First-principles data

Compound & Symmetry & Method & Result \\
\hline
Hf8N5 & P-4m2 & r2SCAN meta-GGA & bulk elastic modulus 213 GPa \\
NbBe12 & Fm-3c & r2SCAN meta-GGA & cell volume per atom 8.9 Å3/atom \\